Formula; Symmetry; Method; Result
orthorhombic ordered Ta0.5Nb0.5Sb; #44; PET-OMAD-S (machine-learned potential); "Voigt–Reuss–Hill shear modulus 65.62 GPa; E_Hill 170.3 GPa; ν_VRH 0.297; aggregate compressional wave velocity VP 4.687 km s⁻¹; transverse wave speed cT in a polycrystalline solid 2.516 km s⁻¹; Debye temperature from elastic constants 304.6 K"
rhombohedral In2N7Sc5; #166; MACE-MPA-0 (machine-learned potential); "Voigt–Reuss–Hill shear modulus 114.6 GPa; E_Hill 283.3 GPa; single-crystal elastic constant C11 380.7 GPa; single-crystal elastic constant C12 112.6 GPa; single-crystal elastic constant C13 83.01 GPa; single-crystal elastic constant C33 303.6 GPa"
rhombohedral AlInO3; #155; DFT-PBE; "Voigt–Reuss–Hill shear modulus 83.65 GPa; E_Hill 218.3 GPa; single-crystal elastic constant C11 330.0 GPa; single-crystal elastic constant C12 157.5 GPa; single-crystal elastic constant C13 108.2 GPa"
monoclinic MoW2Zr; #10; PET-OMat-S (machine-learned potential); "Voigt–Reuss–Hill shear modulus 72.24 GPa; E_Hill 194.6 GPa; ν_VRH 0.347; aggregate compressional wave velocity VP 4.795 km s⁻¹; transverse wave speed cT in a polycrystalline solid 2.321 km s⁻¹; Debye temperature from elastic constants 301.0 K"
epsilon-indium(II) selenide; -; optB88-vdW; "Voigt–Reuss–Hill shear modulus 13.11 GPa; E_Hill 33.60 GPa; energy per atom referenced to the P63/mmc structure -1.42 meV per atom; ν_VRH 0.281"
chalcopyrite magnesium silicon arsenide; #122; DFT (r2SCAN); "Voigt–Reuss–Hill shear modulus 32.62 GPa; E_Hill 84.09 GPa; single-crystal elastic constant C11 106.8 GPa; single-crystal elastic constant C12 46.19 GPa; single-crystal elastic constant C13 54.60 GPa"
orthorhombic Hf2Si8TaZr; #21; PET-OMat-S (machine-learned potential); "Voigt–Reuss–Hill shear modulus 96.98 GPa; E_Hill 236.3 GPa; ν_VRH 0.218; aggregate compressional wave velocity VP 6.024 km s⁻¹; transverse wave speed cT in a polycrystalline solid 3.617 km s⁻¹; Debye temperature from elastic constants 473.3 K"
cubic Mg4O8SiSn; #216; MACE-MPA-0 (machine-learned potential); "Voigt–Reuss–Hill shear modulus 80.66 GPa; E_Hill 206.8 GPa; single-crystal elastic constant C11 238.2 GPa; single-crystal elastic constant C12 117.6 GPa; single-crystal elastic constant C44 98.02 GPa; ν_VRH 0.282"